First-principles data

DFT-PBEsol gives GaVC₂ (gallium vanadium carbide) in P6₃mc, No. 186 a θD^el of 491.0 K.

DFT-PBEsol gives NbCs₂SbO₆ in Fm3̄m, No. 225 a θD^el of 558.5 K.

PET-OMAD-S (machine-learned potential) gives the Y-Sc-Cu compound Y₃ScCu₄ in Im3̄m, No. 229 a θD^el of 297.3 K.

PET-OMAD-S (machine-learned potential) gives Sn₂Pb₂Se₃S in I4/mmm, No. 139 a θD^el of 199.8 K.